First-principles data

cubic Ge₃P₄ (P-43m, #215) by HSE06 => electronic dielectric constant 12.7, refractive index (RI) 3.56, birefringence magnitude 0.000, below-gap reflectance 0.315, αel 27.1 Å³ per formula unit
DyIr2Si2 (I4/mmm) by r2SCAN => ωp (E ∥ a) 3.9 eV, ħω_p,c 5.5 eV